Simulation summary

1. AlN, Ni incorporated on the Al sublattice (Ni_Al), net spin 2 μB at charge +1 and 3 μB at charge 0: HISS generalized coordinate change ΔQ, charge states +1/0 1.08 amu^½ Å, maximum displacement of any atom between the q = +1 and q = 0 geometries 0.09 angstrom
2. Ta,N-codoped polar orthorhombic Hf0.5Zr0.5O2 (Pca2₁) with Ta on 3.12% of cation sites and N on 1.56% of anion sites, stress-free, one quasi-random Zr16Hf15TaO63N cell, single domain, axis 1 the long one and 3 along the polarization as counted from fluorite: DFT (LDA) (remark: not checked against measurements) e33 piezoelectric coefficient -1.56 C m⁻², e31 piezoelectric coefficient -1.30 C m⁻², e32 piezoelectric coefficient -1.54 C m⁻², e15 piezoelectric coefficient -0.20 C m⁻², e24 piezoelectric coefficient 0.77 C m⁻²
3. bare TiN(100), reaction [C4H10O3P]* + Mo(cht)(CO)3 → [C4H10O3P]Mo(cht)(CO)2* + CO (Mo(cht)(CO)3 = tricarbonyl(cycloheptatriene)molybdenum) at a full inhibitor layer of butylphosphonic acid (bound by BuPO3H2 → PC4H10O3* + ½ H2; 5.6 per nm²), less one molecule per cell,, 1.78 nm² cell: r2SCAN+rVV10 (remark: a spectator ligand has slipped on or left its metal) Mo–O distance of the forming or breaking bond in the activated complex 2.32 angstrom, Mo–C distance of the forming or breaking bond in the activated complex 3.78 angstrom
4. Si2N2O on Si(001), Si dangling bond (backed by three Si, a centre of the Pb family) with added H near the interface, 0.9 Å into the Si from interface 1: HISS (remark: one site in one model; shallow levels aren't counted; a lower structure may be missing) q for all EF within the Si band gap 0.00 e
5. gaseous Rh(NH2)3⁻, doublet, anion of: triamidorhodium: ωB97X-D3(BJ) zero-point vibrational energy 2.002 eV
6. cyclo-CH2CH2CH2CH2CH2CH2CH2CH2 adsorbed on Ru(0001): r2SCAN+rVV10//rev-vdW-DF2 (remark: the same calculation in rev-vdW-DF2 missed its lab check) chemisorption or physisorption energy (negative if bound) -1.12 eV, formation energy relative to CH4(g) and H2(g) 5.07 eV
7. H atom loss from gaseous BH2(AsH3) upon electron attachment, with rearrangement of the BH(AsH3)⁻ fragment: CCSD(T)//ωB97X-D3(BJ) (remark: not checked against measurements; the neutral has a lower form) thermochemical onset at 0 K 0.48 eV
8. amorphous Ga-Zn oxide (Ga:Zn = 1:5), O atom (bonded to 4 Zn; 2.89 Å from the defect) at an O vacancy holding one H (charge -1; as H on metal; the missing O was bonded to 4 Zn; nearest metals Zn at 1.7 Å, Zn at 2.1 Å, Zn at 2.2 Å, Zn at 2.7 Å and Ga at 3.1 Å): LAK on r2SCAN geometries (remark: such values missed their lab check; a learned potential made the glass; it may ionize in a larger cell; metals trap two of the electrons, and in HSE06 such forms are almost never as stable as charge +1) ¹⁷O C_Q 2.51 MHz
9. short-circuited Pt(110)/Hf0.5Zr0.5O2(001)/Pt(110) capacitor with a polar Pca2_1 film, 8 cation planes thick, ordered alloy, fcc Pt strained to fit the film, abrupt single-domain model, polarization counted from cubic fluorite, polarized from bottom to top, with one O vacancy in the outermost layer at the top interface, one per 79 Å², neutral cell, planes counted from the interface that the polarization points away from: r2SCAN+rVV10 (remark: not checked against measurements; the electrode is strained by up to 5.7%; an electrode reconstructed) mean QTAIM charge of the cations in cation plane 1 2.61 e, mean QTAIM charge of the cations in cation plane 2 2.67 e, mean QTAIM charge of the cations in cation plane 3 2.67 e, mean QTAIM charge of the cations in cation plane 4 2.67 e, mean QTAIM charge of the cations in cation plane 5 2.67 e, mean QTAIM charge of the cations in cation plane 6 2.67 e
10. gas-phase reaction OsO3 → OsO2 + O: a collision-limit estimate on CCSD(T)//PBE0-D3(BJ) (remark: not checked against measurements; a large T1 diagnostic) log10 of an upper bound on the high-pressure rate constant in s⁻¹ at 200 °C -48.0, log10 of an upper bound on the high-pressure rate constant in s⁻¹ at 300 °C -36.4, log10 of an upper bound on the high-pressure rate constant in s⁻¹ at 400 °C -28.4
11. fragmentation of a free CoCl molecule into atomic cobalt and the Cl⁻ anion upon electron capture: PBE0-D3(BJ)//ωB97X-D3(BJ) (remark: not checked against measurements; the double hybrid and the other functionals disagree) thermochemical onset at 0 K 0.36 eV
12. SiCl(CH3)2* dissociation to Si(CH3)2* + Cl* at the (111) surface of nickel: harmonic transition-state theory on optB88-vdW//rev-vdW-DF2 (remark: the same calculation in rev-vdW-DF2 missed its lab check on barriers) log10 of the forward rate constant in s⁻¹ at 200 °C 11.7, log10 of the forward rate constant in s⁻¹ at 300 °C 11.9, log10 of the forward rate constant in s⁻¹ at 400 °C 11.9, lg(k_rev/s⁻¹) at 300 °C, site-normalised, unit coverages 8.6
13. gas-phase dissociation Fe(CO)3(NCMe)⁻ → Fe(CO)2(NCMe)⁻ + CO, NCMe: acetonitrile: ωB97M-V//ωB97X-D3(BJ) (remark: not checked against measurements; the double hybrid and the other functionals disagree; spin-contaminated) dissociation energy (T = 0 K) 1.15 eV
14. WC (P-6m2), Si diffusion by exchange with a vacancy, on W's site, paired with a vacancy of W: optB86b-vdW on r2SCAN geometries (remark: not checked against measurements) solute–vacancy binding enthalpy at 0 K (positive when the pair is bound) 0.93 eV
15. Ca and Ta co-doped wurtzite GaN (8.33% and 4.17% of cation sites, respectively), stress-free, one quasi-random Ga42Ca4Ta2N48 cell, lowest unconstrained path found for polarization reversal in 48 formula units: r2SCAN+rVV10 V‡ per cation site 24.23 Å3, c/a ratio at the transition state 1.629, calculated Eg (at the transition state) 1.82 eV
16. amorphous In-Ga-Zn oxide (In:Ga:Zn = 2:2:1), O atom (bonded to 3 In and 1 Ga at 1.88 to 2.32 Å), defect-free, quenched sample 4: DFT (r2SCAN) (remark: such values missed their lab check; a learned potential made the glass; the sign means little, as η is near 1) ¹⁷O C_Q 3.36 MHz, asymmetry parameter η of the electric field gradient tensor 0.94
17. substitutional N at a site 3.0 Å below the Mo(100) surface, N relaxes off the site: rev-vdW-DF2 N z-coordinate relative to the top atoms of the clean slab (positive towards vacuum) -4.33 angstrom, N displacement from the ideal lattice site 1.30 angstrom, N–Mo nearest-neighbour distance 2.04 angstrom, Bader charge on N -1.30 e, maximum host-atom displacement 0.19 angstrom
18. gas-phase reaction [InMe2(NEt2)]2 → 2 InMe2(NEt2): a collision-limit estimate on ωB97M-V//PBE0-D3(BJ) (remark: not checked against measurements) log10 of an upper bound on the high-pressure rate constant in s⁻¹ at 200 °C -2.5, log10 of an upper bound on the high-pressure rate constant in s⁻¹ at 300 °C 1.4, log10 of an upper bound on the high-pressure rate constant in s⁻¹ at 400 °C 4.1
19. InEt3 adsorbed on bare Cu(111), coverage 0.67 per nm², intact: r2SCAN+rVV10 (remark: at best metastable, as a reacted form is lower in r2SCAN+rVV10) deformation energy of the substrate 0.01 eV, molecular deformation energy on adsorption 0.46 eV, interaction energy between the distorted adsorbate and distorted surface -2.00 eV, ΔEc,nl on adsorption (nonlocal dispersion term) -0.73 eV
20. clean strained-Si (001) surface (2×1, −3.0% in-plane strain), reaction Ge2H6(g) → GeH3* + GeH3* (dissociative adsorption; the two halves go to facing atoms of two dimer rows) at whichever two nearby dimer atoms give the lowest path (bare Si and bare Si), 2.22 nm² cell: HSE06-D3(BJ)//r2SCAN+rVV10 (remark: not checked against measurements) energy of adsorption before reaction, with negative values for bound states -0.92 eV, best-site reaction energy, separated reactants to product (best of the sites found) -2.72 eV
21. the gas-phase dissociative ionization e⁻ + Si2H5(NiPr2) → SiH2(NiPr2) + SiH3⁺ + 2 e⁻, parent molecule: (diisopropylamino)disilane: PBE0-D3(BJ)//ωB97X-D3(BJ) (remark: not checked against measurements) thermochemical onset at 0 K 11.25 eV
22. t-ZrO2 (100) slab in vacuum (P42/nmc, 8 cation layers), indexed on a 3.6 × 3.6 × 5.2 Å cell, with 1 × (O replaced by NH) on each face per 37 Å² cell: one-shot HSE06 on r2SCAN+rVV10 orbitals and geometries (remark: not checked against measurements; it may have no barrier to the lower form; sensitive to the arrangement of H; only metastable; the k-mesh can miss a band edge) electron affinity from the bulk CBM, averaged over both surfaces 1.48 eV
23. adatom of palladium on the Pd–Si-terminated (10-10) facet of Pd2Si in the Fe2P structure, ideal cut, lowest-energy termination: DFT (r2SCAN) (remark: not checked against measurements; the vibrations may not be converged with the k-points; a lower path may exist; the crystal distorts easily, so it may depend on the cell; may be far off, as the crystal is nearly unstable) Vineyard hopping prefactor ν across [001] 1.2 THz
24. dissociative ionization of gaseous Ba(OH) by electron impact yielding Ba⁺ + OH + 2 e⁻: r2SCAN-D4//ωB97X-D3(BJ) (remark: not checked against measurements) thermochemical onset at 0 K 9.72 eV
25. β-Ga2O3 (C2/m), C incorporated on the O sublattice (C_O), on the 4i site with 3 Ga neighbours at a mean 1.87 Å: DD-RSH-CAM (remark: a further charge may be stable) highest stable charge state 4 e, minimum stable charge state -1 e
26. clean W(110) surface, C atom (bonded to 2 C and N, and to W of the surface) of intact adsorbed aniline, coverage 0.88 per nm²: PBEsol ΔSCF on r2SCAN+rVV10 geometries (remark: its lab check passed, but had no case like this) binding energy Eb of the carbon 1s level with respect to the Fermi energy after calibration to one experimental line 285.92 eV
27. Gd-substituted anatase TiO2 with 2 Gd on the Ti sublattice and 1 vacancy on the O sublattice per 16 f.u., lowest arrangement found, stress-free: DFT-PBEsol (remark: the same calculation in r2SCAN+rVV10 missed its lab check; the rutile cell is partly reconstructed; the rutile cell can't hold a distortion that may lower it; the anatase cell is probably only metastable; these methods wrongly put other TiO2 phases below rutile) energy relative to rutile -49.0 meV per formula unit
28. gas-phase dissociative ionization e⁻ + SnF4(NHMe2) → SnF4⁺ + HNMe2 + 2 e⁻: r2SCAN-D4//ωB97X-D3(BJ) (remark: not checked against measurements) thermochemical onset at 0 K 15.12 eV
29. GaAs, Pt incorporated on the Ga sublattice (Pt_Ga): hybrid DFT (HSE06) (remark: spin-orbit coupling matters here, and is left out; less sure for a partly filled d or f shell) ε(+/0) − Ev 0.29 eV, donor ionization energy (+/0) 1.06 eV, acceptor ionization energy (0/-) 0.70 eV, Ec − ε(0/-) 0.65 eV
30. amorphous TiO2 surface bearing 4.1 OH groups per nm², reaction O-H* + SiMe3(NMe2) → O-SiMe3* + HNMe2 (SiMe3(NMe2) = (dimethylamino)trimethylsilane), 1.46 nm² cell: r2SCAN+rVV10 (remark: this method missed its lab check on barriers; one patch of a glass that a learned potential made) ETS − EIS, with the adsorbed state as initial state (IS) 0.41 eV, saddle-point energy relative to the isolated reactants -0.81 eV
31. gas-phase reaction Si(NMe2)(OMe)3 → Si(OMe)3 + NMe2: PBE0-D3(BJ) reactant Si-N distance to the leaving group 1.698 angstrom, total Wiberg-Mayer bond order to the leaving ligand 0.84, relaxed force constant of the bond that breaks 461 N/m, sum of Bader atomic charges over the leaving ligand in the reactant -0.77 e, electronic bond dissociation energy without fragment relaxation 426 kJ/mol
32. dangling-bond center Ga2In≡As• with added F near the interface of Al2O3-capped In0.5Ga0.5As(110), 0.6 Å into the In0.5Ga0.5As from interface 1, the upper (110) face of In0.5Ga0.5As against Al2O3: TASK (remark: one site in one model; shallow levels aren't counted; a lower structure may be missing; the passivant doesn't stay bonded at the defect; the defect moves or rebonds away from this site) stable charge from the valence band maximum to the conduction band minimum of In0.5Ga0.5As -2 e